With r2SCAN0, we obtain for BiSb3As4Se4 (space group Cm) (remark: doubtful: it includes the strain energy of another functional's geometry) an E_mix (ref. BiAsSe and SbAsSe, both C2/m) of 1.946 meV per atom.